[r2SCAN + SOC] C11H12ClN (P21): valence spin splitting = 0.00 meV, conduction spin splitting = 0.00 meV
[r2SCAN shifted to the HSE06 gap] CuZnSi₄O₁₀ (P4/ncc): refractive index at long wavelengths = 1.62, electronic permittivity = 2.64, refractive index at 589 nm = 1.64, birefringence at long wavelengths = 0.045, birefringence at 589 nm = 0.052, Abbe number = 58
[r2SCAN+rVV10] Cs3Sc3NpSe8 (R-3m): electron density of states mass = 6.4 m_e, effective density of conduction states at 300 K = 4e+20 per cm³, distance to the next conduction band of its spin = 0.02 eV, hole mass = 3.7 m_e, hole density of states mass = 3.7 m_e, effective density of valence states at 300 K = 1.8e+20 per cm³
[r2SCAN] Ir-Pd-Zn-In compound IrPdZnIn (Pmmm): nearest neighbours (Ir–Zn) = 2.73 Å, nearest neighbours (Pd–In) = 2.73 Å
[r2SCAN] Y₅As₂O₁₀Br (C2/m): electrons per atom (filled shells, O 2p) = 4.9, band centre from the valence band top (filled shells, O 2p) = -2.92 eV, electrons per atom (filled shells, Br 4p) = 5.4, band centre from the valence band top (filled shells, Br 4p) = -2.15 eV
[r2SCAN shifted to the HSE06 gap] half-Heusler ZrNiSn (F4̄3m): direct absorption at 589 nm = 46 per μm, efficiency of an ideal solar cell 0.5 μm thick by direct absorption = 10.5 %
[r2SCAN] Mn-Fe-Ru compound MnFe₂Ru (F4̄3m): permittivity at 633 nm (ε1) = -2.4, permittivity at 633 nm (ε2) = 35
[r2SCAN+rVV10] La-Sn-Bi compound La₈Sn₃Bi₃ (C2): states at the Fermi level = 0.81 per eV per atom